Computed values

3C-SiC (F-43m), Nb dopant on a C site (Nb<sub>C</sub>), charge +1, Nb relaxed off the site, no free-carrier scattering, 1e20 defects/cm³ / PBEsol (partly with r2SCAN force constants) + T-matrix and Boltzmann transport (remark: the same calculation in r2SCAN missed its lab check on dopants that give free carriers; the defect's scattering is probably a little low; may not be converged in the phonon mesh; from a small supercell, whose images affect the defect strongly) / reduction of the lattice thermal conductivity at 300 K 70 % / added thermal resistivity at 300 K 4.7 m K/kW